ordered Mg0.25Cd0.5Zn0.25Te0.75S0.25 (Cm) | PET-OMAD-S (machine-learned potential) | bulk modulus 44 GPa
ordered Sc3AsSe0.5S1.5 (C2) | PET-OMAD-S (machine-learned potential) | bulk modulus 96 GPa
Sc4SbP2S (Cmmm) | GGA-PBEsol | bulk modulus 96 GPa
SrRh2Zn (R-3m) | GGA-PBEsol | bulk modulus 81 GPa
La2Y4Sn3O2 (I4/mmm) | MACE-MPA-0 (machine-learned potential) | bulk modulus 59 GPa
BaMg6Al2 (P4/mmm) | MACE-MPA-0 (machine-learned potential) | bulk modulus 39 GPa
SrRhGa3 (I4mm) | GGA-PBEsol | bulk modulus 74 GPa
Ta2WAl (P4/mmm) | MACE-MPA-0 (machine-learned potential) | bulk modulus 209 GPa
Nb2WRh3Al6 (Cmmm) | r2SCAN meta-GGA | bulk modulus 186 GPa
KRbNbBr2I4 (C2) | PET-OMAD-S (machine-learned potential) | bulk modulus 12 GPa
Ta5Au (Cmmm) | PET-MAD-S 1.6 (machine-learned potential) | bulk modulus 170 GPa
RbAgHgSe2 (C2/m) | SevenNet-0 (machine-learned potential) (remark: doubtful: it relaxed to a cell whose proportions differ from the given one's by over 8%) | bulk modulus 18 GPa
Mn10FeOs (P1) | SevenNet-l3i5 (machine-learned potential) | bulk modulus 328 GPa
Cr5Mn (C2/m) | PET-OMat-S (machine-learned potential) | bulk modulus 176 GPa
K2TeI4 (I4/mmm) | GGA-PBEsol | bulk modulus 9 GPa
AlBiO4 (Cmmm) | GGA-PBEsol | bulk modulus 182 GPa
Mg2Pb2TeSSe2 (P-1) | SevenNet-l3i5 (machine-learned potential) | bulk modulus 45 GPa
Co2Cu2In2BiSb (Pm) | GGA-PBEsol | bulk modulus 111 GPa
Na2CdBr4 (Cmmm) | vdW-DF-C09 | bulk modulus 17 GPa
Pt2NiZn (I4/mmm) | GGA-PBEsol | bulk modulus 225 GPa
Mg2MnI4Br2 (C2/m) | r2SCAN+rVV10 | bulk modulus 18 GPa
Mg2Zr2Zn (I4/mmm) | GGA-PBEsol | bulk modulus 71 GPa
LaPtInGa2 (P4/nmm) | PET-MAD-S 1.6 (machine-learned potential) | bulk modulus 78 GPa
V5CrPd2 (P-4m2) | SevenNet-l3i5 (machine-learned potential) | bulk modulus 193 GPa
Pd8SnAs2 (P-1) | GGA-PBEsol | bulk modulus 173 GPa
BaSiTe3 (P-1) | MACE-MPA-0+D3(BJ) (machine-learned potential) | bulk modulus 25 GPa
ordered Mg0.4Zn0.4Cd0.2O (Imm2) | SevenNet-0 (machine-learned potential) | bulk modulus 115 GPa
AgAuSb2Te2 (Cm) | GGA-PBEsol | bulk modulus 43 GPa
ScPt2Ge (Cmcm) | r2SCAN meta-GGA | bulk modulus 171 GPa
Ga2AlN2P (Imm2) | PET-MAD-S 1.6 (machine-learned potential) | bulk modulus 141 GPa
YLuCl2Br4 (C2) | PET-MAD-S 1.6+D3(BJ) (machine-learned potential) | bulk modulus 11 GPa
ZnAl3 (C2/m) | GGA-PBEsol | bulk modulus 84 GPa